Calculated properties

Crystal & Space group & System & Functional & Remark & Result & lab value \\
\hline
triclinic MgAg$_2$GeSe$_4$ & P1 & - & DFT (r2SCAN) & - & onset of strong absorption (10 per μm) 1.690 eV; reflectance at 589 nm 23.82 %; refractive index at 589 nm 2.699; extinction coefficient at 589 nm 0.699; refractive index at 193 nm 2.278; extinction coefficient at 193 nm 1.810 & - \\
trigonal Al$_5$InSb$_2$As$_4$ & P3m1 & - & DD-RSH-CAM & - & onset of strong absorption (10 per μm) 2.679 eV; reflectance at 589 nm 31.16 %; refractive index at 589 nm 3.523; extinction coefficient at 589 nm 0.113; refractive index at 193 nm 1.238; extinction coefficient at 193 nm 2.649 & - \\
tetragonal Ca$_3$In$_2$O$_6$ & I4/mmm & at a pressure of 3 GPa & DFT-PBEsol & - & onset of strong absorption (10 per μm) 3.877 eV; reflectance at 589 nm 16.60 %; refractive index at 589 nm 2.365; extinction coefficient at 589 nm 0.139; refractive index at 193 nm 2.281; extinction coefficient at 193 nm 1.329 & - \\
monoclinic Ba$_2$BiTaO$_6$ & - & uniaxial strain ε = -0.75% along [001] & DFT (r2SCAN) & - & onset of strong absorption (10 per μm) 3.615 eV; reflectance at 589 nm 16.66 %; refractive index at 589 nm 2.379; extinction coefficient at 589 nm 0.000; refractive index at 193 nm 1.896; extinction coefficient at 193 nm 1.521 & - \\
Pb2HgO2Cl2 & C2/m & - & DFT (LDA) & - & onset of strong absorption (10 per μm) 3.064 eV; reflectance at 589 nm 21.06 %; refractive index at 589 nm 2.696; extinction coefficient at 589 nm 0.002; refractive index at 193 nm 2.319; extinction coefficient at 193 nm 1.642 & - \\
monoclinic SiAsS$_3$ & C2/m & - & rev-vdW-DF2 & - & onset of strong absorption (10 per μm) 2.174 eV; reflectance at 589 nm 38.11 %; refractive index at 589 nm 4.199; extinction coefficient at 589 nm 0.330; refractive index at 193 nm 1.550; extinction coefficient at 193 nm 1.628 & - \\
monoclinic YBiO$_2$Te & P2$_1$/m & - & hybrid DFT (HSE06) & - & onset of strong absorption (10 per μm) 3.164 eV; reflectance at 589 nm 27.87 %; refractive index at 589 nm 3.237; extinction coefficient at 589 nm 0.000; refractive index at 193 nm 1.751; extinction coefficient at 193 nm 1.830 & - \\
rhombohedral La$_2$FeRhO$_6$ & R$\bar{3}$ & - & DFT-PBEsol & - & onset of strong absorption (10 per μm) 0.764 eV; reflectance at 589 nm 32.38 %; refractive index at 589 nm 3.563; extinction coefficient at 589 nm 0.505; refractive index at 193 nm 2.154; extinction coefficient at 193 nm 1.389 & - \\
monoclinic Sb$_2$O$_3$ & C2/m & - & rev-vdW-DF2 & - & onset of strong absorption (10 per μm) 2.443 eV; reflectance at 589 nm 28.61 %; refractive index at 589 nm 3.266; extinction coefficient at 589 nm 0.318; refractive index at 193 nm 1.647; extinction coefficient at 193 nm 1.856 & Sb2O3 (cubic, Fd-3m): refractive index = 2.087 (at 589 nm, 298 K) \\
monoclinic Ca$_2$Si$_3$O$_8$ & C2/m & biaxial ε$_∥$ = -1%, (001) plane & B3PW91 & - & onset of strong absorption (10 per μm) 8.191 eV; reflectance at 589 nm 6.712 %; refractive index at 589 nm 1.699; extinction coefficient at 589 nm 0.000; refractive index at 193 nm 1.852; extinction coefficient at 193 nm 0.000 & - \\
trigonal Hg$_2$ZnSeTe$_2$ & P3m1 & - & TASK & - & onset of strong absorption (10 per μm) 1.906 eV; reflectance at 589 nm 29.95 %; refractive index at 589 nm 3.264; extinction coefficient at 589 nm 0.676; refractive index at 193 nm 1.861; extinction coefficient at 193 nm 1.579 & - \\
cubic LiTiPtGa & F$\bar{4}$3m & - & DFT (r2SCAN) & - & onset of strong absorption (10 per μm) 1.752 eV; reflectance at 589 nm 63.29 %; refractive index at 589 nm 6.262; extinction coefficient at 589 nm 3.937; extinction coefficient at 193 nm 2.858 & - \\
Zn5OTe4 & I-4 & - & DFT-PBEsol & - & onset of strong absorption (10 per μm) 1.819 eV; reflectance at 589 nm 34.87 %; refractive index at 589 nm 3.538; extinction coefficient at 589 nm 1.065; refractive index at 193 nm 1.523; extinction coefficient at 193 nm 2.282 & - \\
orthorhombic MgCdSe$_2$ & Amm2 & biaxial ε$_∥$ = +1%, (100) plane & hybrid DFT (HSE06) & - & onset of strong absorption (10 per μm) 3.652 eV; reflectance at 589 nm 15.69 %; refractive index at 589 nm 2.312; extinction coefficient at 589 nm 0.000; refractive index at 193 nm 2.460; extinction coefficient at 193 nm 1.515 & - \\
InAl3As3P & Amm2 & +3% shear strain between [100] and [001] & hybrid DFT (HSE06) & - & onset of strong absorption (10 per μm) 3.182 eV; reflectance at 589 nm 26.61 %; refractive index at 589 nm 3.131; extinction coefficient at 589 nm 0.015; refractive index at 193 nm 1.930; extinction coefficient at 193 nm 2.818 & - \\
Sr2SH2 & P-3m1 & +2.25% shear strain between [1-100] and [0001] & WC & - & onset of strong absorption (10 per μm) 3.124 eV; reflectance at 589 nm 15.38 %; refractive index at 589 nm 2.291; extinction coefficient at 589 nm 0.000; refractive index at 193 nm 2.013; extinction coefficient at 193 nm 1.505 & - \\
monoclinic Sr$_2$Ti$_3$O$_8$ & C2/m & - & DFT-PBEsol & - & onset of strong absorption (10 per μm) 3.380 eV; reflectance at 589 nm 17.57 %; refractive index at 589 nm 2.443; extinction coefficient at 589 nm 0.000; refractive index at 193 nm 2.446; extinction coefficient at 193 nm 1.193 & - \\
chalcopyrite CdGeP2 & I-42d & +2.4% biaxial strain in the (110) plane & DFT-PBEsol & - & onset of strong absorption (10 per μm) 1.595 eV; reflectance at 589 nm 43.12 %; refractive index at 589 nm 3.941; extinction coefficient at 589 nm 1.817; refractive index at 193 nm 1.242; extinction coefficient at 193 nm 2.474 & unstrained CdGeP2 (chalcopyrite, I-42d): refractive index = 3.15 (at 10600 nm) \\
orthorhombic SrCa$_2$MoN$_4$ & Pmn2$_1$ & - & r²SCANh & - & onset of strong absorption (10 per μm) 4.055 eV; reflectance at 589 nm 16.67 %; refractive index at 589 nm 2.380; extinction coefficient at 589 nm 0.000; refractive index at 193 nm 2.253; extinction coefficient at 193 nm 1.134 & - \\
rhombohedral KFeF$_6$ & R$\bar{3}$ & - & DD-r²SCANH & doubtful: the result may have an error that comes from the set-up or the analysis & onset of strong absorption (10 per μm) 5.498 eV; reflectance at 589 nm 5.679 %; refractive index at 589 nm 1.626; extinction coefficient at 589 nm 0.000; refractive index at 193 nm 1.275; extinction coefficient at 193 nm 1.073 & - \\
CsLi3Ta4O12 & Im-3 & - & DFT-PBEsol & - & onset of strong absorption (10 per μm) 2.974 eV; reflectance at 589 nm 20.79 %; refractive index at 589 nm 2.676; extinction coefficient at 589 nm 0.000; refractive index at 193 nm 1.449; extinction coefficient at 193 nm 1.492 & - \\
K3Ag3SbAs & R3m & at 3 GPa & DFT-PBEsol & - & onset of strong absorption (10 per μm) 1.536 eV; reflectance at 589 nm 48.18 %; refractive index at 589 nm 4.242; extinction coefficient at 589 nm 2.295; refractive index at 193 nm 1.222; extinction coefficient at 193 nm 1.219 & - \\
SrZrTeO6 & P312 & at 9 GPa & HLE17 & - & onset of strong absorption (10 per μm) 4.616 eV; reflectance at 589 nm 9.713 %; refractive index at 589 nm 1.905; extinction coefficient at 589 nm 0.000; refractive index at 193 nm 2.087; extinction coefficient at 193 nm 0.443 & - \\
wolframite-type GaTaO$_4$ & P2/c & - & LAK & - & onset of strong absorption (10 per μm) 4.792 eV; reflectance at 589 nm 13.72 %; refractive index at 589 nm 2.177; extinction coefficient at 589 nm 0.000; refractive index at 193 nm 2.149; extinction coefficient at 193 nm 1.321 & - \\
trigonal Al$_3$B$_3$N$_3$SbP$_2$ & P31m & biaxially strained by +1.5% in the (0001) plane, cell otherwise fixed & TASK & - & onset of strong absorption (10 per μm) 3.224 eV; reflectance at 589 nm 23.45 %; refractive index at 589 nm 2.876; extinction coefficient at 589 nm 0.062; refractive index at 193 nm 2.312; extinction coefficient at 193 nm 1.545 & - \\
pyrite-type GeN2 & Pa-3 & - & mBJ & - & onset of strong absorption (10 per μm) 4.707 eV; reflectance at 589 nm 17.14 %; refractive index at 589 nm 2.413; extinction coefficient at 589 nm 0.000; refractive index at 193 nm 3.318; extinction coefficient at 193 nm 0.605 & - \\
tetragonal Ag$_2$CdSnTe$_4$ & I$\bar{4}$2m & uniaxial strain ε = +2% along [001] & M11 & - & onset of strong absorption (10 per μm) 4.568 eV; reflectance at 589 nm 16.48 %; refractive index at 589 nm 2.367; extinction coefficient at 589 nm 0.000; refractive index at 193 nm 2.587; extinction coefficient at 193 nm 0.868 & - \\
rhombohedral Ba$_3$ZnSe$_4$ & R$\bar{3}$c & - & DFT (r2SCAN) & - & onset of strong absorption (10 per μm) 3.377 eV; reflectance at 589 nm 18.52 %; refractive index at 589 nm 2.511; extinction coefficient at 589 nm 0.001; refractive index at 193 nm 2.087; extinction coefficient at 193 nm 1.996 & - \\
2H-YCuO$_2$ & - & biaxial ε$_∥$ = -1.5%, (0001) plane & GW (G0W0@r²SCAN) & - & onset of strong absorption (10 per μm) 3.801 eV; reflectance at 589 nm 13.68 %; refractive index at 589 nm 2.174; extinction coefficient at 589 nm 0.000; refractive index at 193 nm 1.831; extinction coefficient at 193 nm 0.387 & - \\
orthorhombic CsAlSe$_2$ & Immm & at a pressure of 8 GPa & rMS-RPBEl & - & onset of strong absorption (10 per μm) 4.106 eV; reflectance at 589 nm 16.59 %; refractive index at 589 nm 2.375; extinction coefficient at 589 nm 0.000; refractive index at 193 nm 2.885; extinction coefficient at 193 nm 1.780 & - \\
triclinic Te$_2$O$_3$F$_2$ & P$\bar{1}$ & uniaxial strain ε = +2.4% along [100] & rev-vdW-DF2 & - & onset of strong absorption (10 per μm) 3.529 eV; reflectance at 589 nm 16.64 %; refractive index at 589 nm 2.378; extinction coefficient at 589 nm 0.000; refractive index at 193 nm 2.103; extinction coefficient at 193 nm 1.431 & - \\
defect chalcopyrite MnGa$_2$Se$_4$ & - & - & hybrid DFT (HSE06) & - & onset of strong absorption (10 per μm) 3.623 eV; reflectance at 589 nm 19.52 %; refractive index at 589 nm 2.583; extinction coefficient at 589 nm 0.000; refractive index at 193 nm 2.442; extinction coefficient at 193 nm 1.748 & - \\